Calculated properties

With r²SCAN, we obtain for an O atom (bonded to 2 In and 1 Ga; 3.52 Å from the defect) at two interstitial H from a split H2 (charge 0; as one H on metal and a hydroxyl; the metals nearest to either H are Zn at 1.7 Å, Zn at 2.0 Å, In at 2.5 Å, In at 2.6 Å and In at 2.6 Å) in a-In–Ga–Zn–O with cation ratio In:Ga:Zn = 5:1:3 (remark: such values missed their lab check; a learned potential made the glass) a C_Q (e²qQ/h) of ¹⁷O of 4.24 MHz and an asymmetry parameter η of the electric field gradient tensor of 0.38. Calculations on pyridine adsorbed on bare Ru(10-10) (coverage 1.09 per nm², intact) with r2SCAN+rVV10 yield a deformation energy of the surface of 0.32 eV, a ΔE_def of the adsorbate of 3.40 eV, an interaction energy of the deformed adsorbate and surface of -6.98 eV and a nonlocal correlation contribution to the adsorption energy (dispersion) of -0.74 eV. Calculations on the gas-phase silylation Ni(CH2CHCH2)Cp + SiHCl3 → Ni(SiCl3)Cp + CH3CHCH2 with ωB97X-D3(BJ) yield a length of the reacting Ni–C bond in the first reactant of 1.94 Å, a Mayer bond index for the Ni-C bond that reacts in the first reactant of 1.96, a q(Ni) (Hirshfeld, reactant 1) of 0.10 e, a length of the hydrogen–silicon bond that reacts in the second reactant of 1.47 Å and a Mayer bond index for the H-Si bond that reacts in the second reactant of 0.94. With TASK, we obtain for In in place of Al close to the boundary between an amorphous Al2O3 film and the underlying bixbyite-structure In2O3(001) (0.9 Å into the amorphous Al2O3 from interface 1, at a site bonded to 4 O) (remark: one site in one model; shallow levels aren't counted) an equilibrium charge state at any Fermi energy within the band gap of bixbyite-phase In2O3 of 0.00 e.